largely disordered Ni3Ba electrode on ZrO2, interfacial oxygen 4.5 nm⁻² by r²SCAN (remark: a learned potential made the glass) → Φm,vac (separated metal slab) 2.578 eV
hexagonal TaSi2(10-10)/cubic IrP3(110) by r2SCAN+rVV10 with HSE06 band edges (remark: this method failed a lab check: a barrier's change between two metals on one substrate) → φBn 1.06 eV, φBp -0.36 eV